crystal  space group  case  functional  remark  result  measured
tetragonal Li2CaTiO4  I-42m, #121  -  r2SCAN meta-GGA  -  total magnetic moment per atom 0.00 μB per atom  -
Ac2Ge2O7  P212121  -  HSE06 hybrid DFT  -  calculated direct band gap 5.44 eV; calculated Eg (with SOC) 5.35 eV  -
Ti2SnC MAX phase(10-12) slab  -  -  DFT (PBEsol)  -  surface energy 1.99 J/m2  -
hexagonal ThS2(0001) slab  P6_3/mmc, #194  -  r2SCAN+D4  -  surface energy 0.11 J/m2  -
orthorhombic In2GeO2N2(001) slab  Imma, #74  -  r2SCAN+rVV10  -  surface energy 1.00 J/m2  -
NaIrSe2  Fd-3m  -  r2SCAN+rVV10  -  density 7.84 g/cm³; decomposition energy (negative if stable) 35 meV/atom; cohesive energy Ec 4.23 eV/atom  -
tetragonal Be2GeSiN4  I-4, #82  -  r2SCAN meta-GGA  -  E_f -1.06 eV/atom  -
YNbN2  I41/amd  -  r2SCAN meta-GGA  -  modulus of rigidity 132 GPa; Young's modulus of elasticity 334 GPa  -
ilmenite-type ZnGeO3  R-3  -  DD-RSH-CAM with spin-orbit coupling  -  calculated energy by which the lowest direct gap exceeds the band gap with the DD-RSH-CAM functional 0.21 eV  -
cubic Sm2Hf2O7  Fd-3m, #227  -  HSE06 hybrid DFT  4f levels left out  calculated energy band gap 5.22 eV  -
orthorhombic RhSbSe  Pbca, #61  wavelength: 980, thickness: 1000, diameter: 20, bias: 1, gap: HSE06, bands: hse06  AMSET (on HSE06's bands)  -  μe in the photodiode 331.2 cm2/V·s; hole drift mobility in the photodiode 199.1 cm2/V·s  -
V3N  C2221  -  r2SCAN meta-GGA  -  modulus of rigidity 100 GPa; Young's modulus of elasticity 263 GPa  -
trigonal Pb2GeTeSe2  P3m1, #156  temperature: 600, bands: hse06, doping: 19  r2SCAN's bands fitted to HSE06's (with spin-orbit coupling)  -  HSE06+SOC band gap of the bands used (negative for band overlap) 0.50 eV  -
rhombohedral CsTlTi4V6O24  R-3, #148  temperature: 300  Boltzmann equation in r2SCAN  -  direction-averaged lattice contribution to the thermal conductivity at 300 K from Boltzmann transport theory at the r2SCAN level 1.26 W m-1 K-1; r2SCAN BTE phonon thermal conductivity κph in the direction of poorest heat conduction at 300 K 1.23 W m-1 K-1; lattice thermal conductivity anisotropy ratio κ_max/κ_min at 300 K (BTE, r2SCAN) 1.05; r2SCAN Boltzmann-equation mean phonon linewidth relative to frequency at 300 K 6.53 %; coherence fraction κC/(κP + κC) at 300 K from r2SCAN BTE calculations 69.60 %  -
cubic Cu2O  Pn-3m, #224  -  r2SCAN meta-GGA  -  bulk modulus 127 GPa  bulk modulus = 111.96 GPa (298 K, adiabatic)
rhombohedral Ca3Sc2S5  R-3m, #166  -  r2SCAN meta-GGA  -  polarization contrast in reflectance at 555 nm 37 points  -